We ran RPBE on r²SCAN+rVV10 geometries on one Ir adatom on free-standing monolayer 1H-MoS2 with a 21.8° pentagon-heptagon tilt boundary containing S-S bonds (remark: not checked against measurements; the path didn't fully converge; a trap on the path costs more to leave; assumes that the spin changes freely; leaving the opening costs more) and found that its Eb for penetration through the sheet, from the landing site is 0.78 eV. When one Li atom on free-standing graphene with a six-atom hole (one ring) whose 6 rim atoms each carry one F is calculated with r²SCAN+rVV10 (remark: not checked against measurements; the atom falls into the opening, which then holds it; leaving the opening costs more), the Eb for penetration through the sheet, from the landing site is 0.00 eV. When Ni/1H-NbS2 monolayer with one upper-face S monovacancy (one Ni atom, no substrate) is calculated with r²SCAN+rVV10 on rev-vdW-DF2 geometries (remark: not checked against measurements; a trap on the path costs more to leave; noisy, as this method makes the sheet falsely magnetic), the activation energy for passing through the sheet from above, starting from the landing site is 1.46 eV and the through-sheet diffusion barrier from below, starting at the landing site is 2.16 eV. We ran rev-vdW-DF2 on r²SCAN+rVV10 geometries on one Ru atom on suspended single-layer 1H-WSe2 with one O substituting for Se on the upper side (remark: not checked against measurements; a trap on the path costs more to leave; assumes that the spin changes freely) and found that its activation energy for passing through the sheet from above, starting from the landing site is 1.08 eV and its through-sheet diffusion barrier from below, starting at the landing site is 1.28 eV. When isolated lithium atom on a free-standing hexagonal BN monolayer with a single boron vacancy is calculated with HSE06+rVV10 on r²SCAN+rVV10 geometries (remark: not checked against measurements; leaving the opening costs more), the Eb for penetration through the sheet, from the landing site is 1.70 eV. When isolated Zr atom on free-standing monolayer 1H-MoS2 with one ring bounded by three vacant S columns is calculated with rev-vdW-DF2 on r²SCAN+rVV10 geometries (remark: not checked against measurements; assumes that the spin changes freely; leaving the opening costs more), the Eb for penetration through the sheet, from the landing site is 2.48 eV. When Re adatom on a free-standing 1H-WSe2 monolayer with a V_Se2 column vacancy (top and bottom Se of the same column missing) is calculated with rev-vdW-DF2 on r²SCAN+rVV10 geometries (remark: not checked against measurements; leaving the opening costs more), the Eb for penetration through the sheet, from the landing site is 1.18 eV and the permeation barrier across the sheet, referenced to the lowest-energy site is 1.28 eV. We ran r²SCAN+rVV10 on Pb/1H-WS2 monolayer with one upper-face S monovacancy (one Pb atom, no substrate) (remark: not checked against measurements; assumes that the spin changes freely) and found that its activation energy for passing through the sheet from above, starting from the landing site is 8.79 eV and its through-sheet diffusion barrier from below, starting at the landing site is 6.93 eV. We ran rev-vdW-DF2 on r²SCAN+rVV10 geometries on one Co atom on free-standing monolayer 1T-HfS2 with one S vacancy in the upper face (remark: not checked against measurements) and found that its activation energy for passing through the sheet from above, starting from the landing site is 0.84 eV and its through-sheet diffusion barrier from below, starting at the landing site is 2.02 eV. When one Bi atom on free-standing monolayer 1H-MoSe2 with one Se vacancy in the upper face is calculated with r²SCAN+rVV10 (remark: not checked against measurements; the saddle is unconfirmed), the activation energy for passing through the sheet from above, starting from the landing site is 6.97 eV and the through-sheet diffusion barrier from below, starting at the landing site is 4.16 eV. We ran r²SCAN+rVV10 on Zn single atom + V_S(top) + V_S(bottom), nearest pair, in free-standing 1T-SnS2 monolayer (remark: not checked against measurements) and found that its Eb for penetration through the sheet, from the landing site is 0.54 eV. When isolated Au atom on free-standing monolayer 1H-MoS2 stretched biaxially by 2%, with two closest-spaced S vacancies on opposite faces is calculated with r²SCAN+rVV10 (remark: not checked against measurements; the top is a crossing of two electronic states; leaving the opening costs more), the Eb for penetration through the sheet, from the landing site is 2.12 eV. When one Ni atom on substrate-free monolayer 1H-TaS2 with one vacant Ta site is calculated with r²SCAN+rVV10 on rev-vdW-DF2 geometries (remark: not checked against measurements; leaving the opening costs more; noisy, as this method makes the sheet falsely magnetic), the Eb for penetration through the sheet, from the landing site is 0.27 eV and the permeation barrier across the sheet, referenced to the lowest-energy site is 0.38 eV. We ran RPBE on rev-vdW-DF2 geometries on Sr/1H-TaS2 monolayer with one upper-face S monovacancy (one Sr atom, no substrate) (remark: not checked against measurements) and found that its activation energy for passing through the sheet from above, starting from the landing site is 5.47 eV and its through-sheet diffusion barrier from below, starting at the landing site is 5.46 eV. When Mn on free-standing pristine graphene under +4% biaxial strain (tensile) is calculated with HSE06+rVV10 on r²SCAN+rVV10 geometries (remark: not checked against measurements; assumes that the spin changes freely), the Eb for penetration through the sheet, from the landing site is 5.96 eV. We ran rev-vdW-DF2 on one Mo atom on a perfect, vacancy-free 1H-TaS2 ML sheet (freestanding) (remark: not checked against measurements; a trap on the path costs more to leave) and found that its Eb for penetration through the sheet, from the landing site is 2.25 eV. When one Cr atom on free-standing pristine monolayer 1H-MoSe2 is calculated with rev-vdW-DF2 on r²SCAN+rVV10 geometries (remark: not checked against measurements; assumes that the spin changes freely), the Eb for penetration through the sheet, from the landing site is 1.15 eV. When one Ag atom on free-standing monolayer 1H-MoSe2 with O in place of one Se of the upper face is calculated with rev-vdW-DF2 on r²SCAN+rVV10 geometries (remark: not checked against measurements), the activation energy for passing through the sheet from above, starting from the landing site is 4.00 eV and the through-sheet diffusion barrier from below, starting at the landing site is 3.93 eV. When one Cr atom on substrate-free monolayer 1H-WSe2 with a W-centred vacancy including three of its first-shell Se atoms (cut from the top face) is calculated with rev-vdW-DF2 on r²SCAN+rVV10 geometries (remark: not checked against measurements; leaving the opening costs more), the activation energy for passing through the sheet from above, starting from the landing site is 0.20 eV and the through-sheet diffusion barrier from below, starting at the landing site is 0.00 eV. When single Bi atom on suspended h-BN monolayer with a tetravacancy centred on one N whose 6 edge atoms are each terminated by one H is calculated with rev-vdW-DF2 on r²SCAN+rVV10 geometries (remark: not checked against measurements; assumes that the spin changes freely), the Eb for penetration through the sheet, from the landing site is 2.32 eV. When Cu/1H-MoTe2 monolayer with one upper-face Te monovacancy (one Cu atom, no substrate) is calculated with RPBE on r²SCAN+rVV10 geometries (remark: not checked against measurements; the highest hop lies on one face, not in the crossing), the activation energy for passing through the sheet from above, starting from the landing site is 1.97 eV and the through-sheet diffusion barrier from below, starting at the landing site is 0.24 eV. We ran RPBE on r²SCAN+rVV10 geometries on single Mn atom on suspended single-layer 1T-HfSe2 with one V_Se in the top face (remark: not checked against measurements) and found that its activation energy for passing through the sheet from above, starting from the landing site is 1.40 eV and its through-sheet diffusion barrier from below, starting at the landing site is 1.57 eV. We ran RPBE on r²SCAN+rVV10 geometries on Sb single atom + V_Se(top) + V_Se(bottom), nearest pair, in free-standing 1T-PtSe2 monolayer (remark: not checked against measurements; leaving the opening costs more) and found that its Eb for penetration through the sheet, from the landing site is 1.59 eV. We ran RPBE on r²SCAN+rVV10 geometries on Ag/GaS monolayer with one upper-face S monovacancy (one Ag atom, no substrate) (remark: not checked against measurements) and found that its activation energy for passing through the sheet from above, starting from the landing site is 2.12 eV and its through-sheet diffusion barrier from below, starting at the landing site is 1.44 eV.